Task: estimate the r2SCAN+rVV10 result for Rb<sub>6</sub>Au<sub>2</sub>OCl<sub>2</sub> (C2/m).
Answer: energy above hull (E<sub>hull</sub>) 72 meV atom⁻¹, cohesive energy E<sub>c</sub> 2.81 eV/atom, ρ<sub>calc</sub> 4.00 g cm⁻³ and spin-orbit-corrected formation energy per atom -1.141 eV/atom

Task: estimate the DFT-r2SCAN result for CaCu2Si8O20 (P-421c).
Answer: formation energy per atom -2.61 eV/atom